Simulation summary

Crystal	Symmetry	System	Functional	ΔH$_f$ [eV atom⁻¹]	lab value
V$_7$O$_3$	C2/m	-	r²SCAN	-1.39	-
K2SrSn4	Cmc21	-	r²SCAN	-0.38	-
Ag$_2$TeS$_3$	Cc	-	r²SCAN	-0.09	-
CsPaF6	R-3	-	r²SCAN	-3.87	-
YCoSi$_2$	Cmcm	-	GGA-PBEsol	-0.83	-
ZrTiN2Cl2	P21/m	no spin	r2SCAN+rVV10	-1.99	-
KInSe$_2$	I4/mcm	-	GGA-PBE	-0.90	-
BaSr$_3$NiO$_5$	R3m	-	r2SCAN+U	-2.50	-
Li$_2$CoF$_5$	C2/c	-	r²SCAN	-2.68	-
PdPtAg$_2$Cd$_4$	P4mm	-	r2SCAN+rVV10	-0.25	-
ScMgGe	P4/nmm	-	r²SCAN	-0.56	-
HfBrCl	C2/m	-	r2SCAN+rVV10	-1.55	-
TcGa2Ge	Pmn21	-	r²SCAN	-0.23	-
UNi4Al	Cmmm	-	r²SCAN	-0.39	-
NaAg$_2$SeI	Fmm2	-	r2SCAN+rVV10	-0.57	-
Cu$_2$HfZrSe$_4$	P3m1	-	r²SCAN	-0.90	-
LaMg3Sb3	P63/mmc	-	r2SCAN+rVV10	-0.77	-
CaTi2O4	I41/a	-	r2SCAN+U	-3.21	-
Ba$_5$Pb$_3$	I4/mcm	-	r²SCAN	-0.74	-
LiMn6Ge4Si2	P6/mmm	-	r²SCAN	-0.19	-
NaW$_2$CN$_2$	P6$_3$/mmc	-	GGA-PBE	-0.32	-
TmLuAu2	Fm-3m	-	GGA-PBE	-0.88	-
TlCl	Fm-3m	-	r2SCANh	-1.18	TlCl (Pm-3m): formation enthalpy -204.9 kJ/mol, or -1.062 eV/atom (298 K)
Fe$_2$OBr$_2$F	P-1	-	r2SCAN+rVV10	-1.37	-